Simulation summary

Formula, Space group, Case, Theory, Remark, Result
bare Al(111), -, "ordered monolayer of the phosphonic acid C6H2F5O3P (R-PO(OH)2 → RPO3H* + ½ H2, R = pentafluorophenyl)", r²SCAN+rVV10 on rev-vdW-DF2 geometries, this kind of calculation missed its lab check, "grafting density σ with minimum energy per molecule (σ = 2.9, 3.63 or 4.15) 4.15 molecules/nm²"
SiO2/Si3N4 interface, -, N atom (bonded to 2 Si at 1.68 to 1.72 Å and 1 Al at 1.86 Å; bonded to the added Al; 2.9 Å into the amorphous Si3N4 from the interface) at a Si dangling bond (backed by three N) with Al in place of the Si (charge -1; spin moment 1 μB; 2.1 Å into the amorphous Si3N4 from the interface) in a stack, PBEsol ΔSCF on HSE06 geometries, atoms' shifts narrowly missed their lab check; one small model of the interface, initial-state contribution to the N 1s core-level shift relative to the mean line position inside defect-free amorphous Si3N4 -1.63 eV; final-state relaxation component of the nitrogen 1s photoemission shift from the average line inside the amorphous Si3N4 before the defect is introduced 0.01 eV
alpha-Al2O3, No. 167, "chlorine–zirconium defect pair (Cl_O–Zr_Al), charge 0, spin 1, about C1 symmetry, nucleus: Cl with 3 Al at 2.11 to 2.26 Å and 1 Zr at 2.35 Å, part of the defect, 2.35 Å from the atom with the most spin", HSE06, the ground state is unsure; the isotropic part lacks core polarization; in a test radical the isotropic part was over 25% off the all-electron value, ³⁵Cl HFC tensor principal component (smallest in magnitude) -2.28 MHz; principal component of A(³⁵Cl) with the second-largest magnitude -5.22 MHz; ³⁵Cl principal hyperfine coupling constant of largest magnitude -8.06 MHz
a-InGaZnO4 (cooling rate 3 K/ps), -, "Zn atom (bonded to 4 O; 3.90 Å from the defect) at an O vacancy (charge 0; the missing O was bonded to 2 In and 2 Zn; nearest metals In at 1.9 Å, In at 1.9 Å, Zn at 2.2 Å, Zn at 2.3 Å and Ga at 3.4 Å)", r2SCAN, not checked against measurements; a learned potential made the glass; with the core hole its sign may differ, "initial-state Zn 1s binding energy relative to the average for zinc in the defect-free film 0.03 eV; Zn 1s BE shift (initial state only, same atom, defective minus pristine) -0.23 eV"
SrF2 bulk, Fm-3m, etch reaction SrF2(s) + 2 CF3COOH(g) → Sr(CF3COO)2(g) + 2 HF(g), RPBE//r²SCAN+rVV10, only r2SCAN+rVV10 has a lab check's verdict, overall reaction energy per atom removed 2.48 eV
m-HfO2, -, "nickel interstitial (Ni_i), overall spin moment 1 μB when the defect charge is -1, 0 μB when it is -2", DD-r²SCAN, one charge is never the lowest (negative U); a lower electronic state was found; such values missed their lab check, vertical photoionization energy for electron emission from charge state -2 2.77 eV
ordered In0.25Al0.75P, No. 215, "substitutional antimony impurity at the aluminum site (Sb_Al), ordered alloy, under the most favorable growth conditions for the defect, Δμ_Sb = 0 eV and Δμ_Al = -1.49 eV relative to the elemental phases", r²SCAN with HSE06 band edges, the defect may not keep this charge in a larger cell; not checked against measurements, defect formation energy at the valence band maximum (q = -2) 7.08 eV
SiHCl3 + In(CH3)3 → SiCl3CH3 + InH(CH3)2 (gas-phase ligand exchange), -, -, r²SCAN-D4//ωB97X-D3(BJ), not checked against measurements, 298 K reaction enthalpy -45.3 kJ/mol
cubic Y2O3, Ia-3, "Ca on Y's site next to Hf on Y's site, charge 0, on the Y site with 6 O at 2.25 to 2.33 Å and the Y site with 6 O at 2.28 Å", r2SCAN, -, average partial charge from Bader analysis of 2 oxygen atoms 1.4 Å away from the defect center -1.42 e; Bader effective charge of an individual O atom at a distance of 2.8 Å from the defect center -1.46 e; average partial charge from Bader analysis of 2 oxygen atoms 2.9 Å away from the defect center -1.44 e; Bader effective charge of an individual Y atom at a distance of 3.0 Å from the defect center 2.20 e; Bader effective charge of an individual O atom at a distance of 3.1 Å from the defect center -1.46 e; Bader effective charge of an individual O atom at a distance of 3.2 Å from the defect center -1.44 e
perovskite-type SrZrO3 incorporating 2 H in the interstices and 1 vacancy on the Sr sublattice per 8 formula units, -, "cell relaxed to zero stress, most favorable configuration found, in space group Pm", HSE06 on r²SCAN+rVV10 geometries, not checked against measurements, theoretical band gap Eg 5.08 eV
bilayer of GaSe-type Ga2SeTe (Te-Ga-Ga-Se from the bottom) on SnSe2 in AbC BccB stacking, -, "atomic planes listed from the bottom, A/B/C for anions, layers strained to share one in-plane unit cell", rev-vdW-DF2 with spin-orbit coupling, "not checked against measurements; rough, as the gap is nearly or fully closed", Ev(Γ) vs. top-surface vacuum level -5.135 eV; proportion of the valence-band-edge state localised in layer 1 from the bottom 1 %; proportion of the valence-band-edge state localised in layer 2 from the bottom 99 %; CBM energy at the M point referenced to the top-surface vacuum level -5.443 eV; share of the CBM partial charge density in layer 1 from the bottom 94 %; share of the CBM partial charge density in layer 2 from the bottom 6 %
Ti-site-substituted BaTiO3 in the perovskite structure (1 C per 8 f.u.), -, "R3m phase, no external stress, a ≤ b ≤ c in pseudocubic notation", PBEsol on r²SCAN+rVV10 geometries, not checked against measurements; functionals give different forms of the perovskite cell, average Born effective charge of C along the a axis 2.57 e; site-averaged b-axis Born effective charge of carbon 2.57 e; ⟨Z*cc⟩ of C 2.57 e; average Born effective charge of O along the a axis -2.70 e; site-averaged b-axis Born effective charge of oxygen -2.70 e; ⟨Z*cc⟩ of O -2.70 e
(CH3)3CNH2(ads) → CH3C(CH2)(CH3)NH2(ads) + H(ads) on Mo(110) at a F precoverage of 10.7 nm⁻², -, slab area 1.12 × 10⁻¹⁴ cm² per cell, harmonic transition-state theory on rev-vdW-DF2, "this method missed its lab check on clean surfaces' barriers; the layer rearranges into a higher form than its reference, and a lower one may exist; the layer has a lower arrangement that the search missed; may be too fast, as any rise to the separated fragments isn't counted", base-10 logarithm of the forward reaction rate constant in s⁻¹ at 200 °C 4.1; base-10 logarithm of the forward reaction rate constant in s⁻¹ at 300 °C 5.5; base-10 logarithm of the forward reaction rate constant in s⁻¹ at 400 °C 6.4
wurtzite GaN, P63mc, "Ca on Ga's site next to a vacancy of Ga, net spin 0 μB at charge 0 and 1 μB at charge -1", DD-r²SCAN, -, charge-state transition level (0/1-) referenced to the VBM 1.86 eV; charge-state transition level (0/1-) under the CBM 1.83 eV
"clean, 2×1-reconstructed (001) face of silicon", -, "band of the symmetric Sn-H stretch of SnH2 bonded to Ge (one mode per cell) at the reacting site after the step SnH4(g) → SnH3* + H* (at neighbouring atoms of two dimers in one row (bare Si and bare Ge)), computational cell 2.4 nm² in area", r²SCAN+rVV10, the product may have lower forms, harmonic wavenumber 1870 cm^-1; 0→1 transition wavenumber (Morse oscillator estimate) 1804 cm^-1; harmonic wavenumber ν̃ of the deuterated analogue (D instead of H) 1326 cm^-1
La2Hf2O7 (amorphous), -, "reaction La-O + HCl → La-Cl + H-O of one molecule with one La-O bond, mean of representative bonds, n = 2", PBE0-D3(BJ) on r²SCAN+rVV10 geometries, the same calculation in r2SCAN+rVV10 missed its lab check on reaction energies; a learned potential made the glass; the search is unsure in glasses with a metal; at some sites the attacked bond doesn't fully break; at some sites it includes a lasting rearrangement of the glass, reaction energy relative to the gas-phase molecule and the pristine glass (negative = exothermic) -0.74 eV